formula, space group, case, method, result
InGaTe₂(101), "I4/mcm, #140", 13.0 Å film, DFT (r2SCAN), electron affinity 4.12 eV
HfRhPtIn, -, "(100) slab, about 8 Å thick", DFT (r2SCAN), mean density of states in a window of roughly ±0.2 eV centred on EF 0.569 states/eV per atom
Ca4LaSe5, I4/mmm, "(100) surface, 8.3 Å film", hybrid DFT (HSE06), calculated band-gap energy 0.00 eV
Ba₃AsPS₈, "P3m1, #156", -, DFT (PBEsol), volume 25.3 Å3/atom